Simulation summary

* initially clean Nb(110) after adsorption of 1.1 F atoms per nm², 0.92 nm² cell: r²SCAN+rVV10 (remark: from a provisional projection) baseline mean ICOHP per surviving Nb–Nb back bond, prior to modification, surface Nb that goes on to bond 1 added F -2.13 eV, bond-averaged ICOHP for intact back bonds from surface Nb with 1 added F to neighboring Nb, after modification -1.97 eV